With SevenNet-l3i5 (machine-learned potential), we obtain for PdTe2 (P-3m1) (uniaxially strained by -2% along [11-20]) a lowest optical phonon at the zone centre (negative if imaginary) of 71.15 cm⁻¹. Calculations on AgRhS2 (R-3m) with SevenNet-l3i5 (machine-learned potential) yield an elastic constant C44 of 2.65 GPa and a Poisson's ratio (Hill average) of 0.432. Calculations on Na2GeBr2Cl2 (Cmmm) with PBEsol (remark: without LO-TO splitting) yield a top optical phonon of 211 cm-1. With PBEsol, we obtain for Zn6S5O (Pm) a lowest optical phonon at the zone centre (negative if imaginary) of 60.21 cm⁻¹. Calculations on Sn3TiSe8 (P2/m) with LDA yield a density of states within about 0.4 eV of the Fermi level of 0.322 states/eV per atom. With rigid-ion Morse (force field), we obtain for TiBaLi2O4 (I-42m) (uniaxially strained by -0.75% along [001]) an energy relative to the unstrained cell of 0.217 meV/atom and a uniaxial stress, positive in tension of -0.696 GPa. With vdW-DF-cx, we obtain for AgBa2O3 (Immm) an energy of formation of -2.06 eV/atom. Calculations on AlAuS2 (R-3m) with PBEsol yield an energy of formation of -0.74 eV/atom. Calculations on Al3GaAs3Sb (Cm) ((100) in-plane biaxial strain of -1%) with SevenNet-l3i5 (machine-learned potential) yield an energy relative to the unstrained cell of 1.879 meV/atom and a mean in-plane stress, positive in tension of -1.212 GPa. Calculations on Cd3ZnS2Te2 (Fmm2) with mBJ yield a hole mass (harmonic mean over directions) of 0.408 m_e. With optB86b-vdW, we obtain for Co2VNbSb2 (P-4m2) a density of states within about 0.2 eV of the Fermi level of 0.955 states/eV per atom, a spin polarisation near the Fermi level of 88.67 % and a largest spin moment on one atom of 1.717 μB. With PBEsol, we obtain for monoclinic NbAlO4 ((001) in-plane biaxial strain of -2%) (remark: without LO-TO splitting) a top optical phonon of 926 cm-1. Calculations on SbSeCl (C2/m) ((100) in-plane biaxial strain of +2%) with r2SCAN+rVV10 yield an energy relative to the unstrained cell of 3.170 meV/atom and a mean in-plane stress, positive in tension of 0.905 GPa. Calculations on AlAgMg2S4 (I-42m) with PET-OMAD-S (machine-learned potential) yield a bulk modulus of 62 GPa. Calculations on Mg2SrTeO6 (R-3) with HSE06 yield a calculated band gap of 5.01 eV. Calculations on InSbSSe2 (P3m1) (+4.5% shear strain between [11-20] and [1-100]) with HSE06+D3(BJ) yield a calculated band gap of 0.75 eV.